First-principles data

## PbSr2Se3 (P-3m1, trigonal)
r²SCAN+rVV10 results
net magnetic moment μ: 0.00 μ_B/atom

## Al8Cu4Zr (I4/mmm, tetragonal)
DFT (PBE) results
net magnetic moment μ: 0.00 μ_B/atom

## GaZn2CuS4 (Pmn2_1, orthorhombic)
r2SCAN meta-GGA results
net magnetic moment μ: 0.00 μ_B/atom

## Cu3Na2KSb2 (R-3m, rhombohedral)
r²SCAN+rVV10 results
net magnetic moment μ: 0.00 μ_B/atom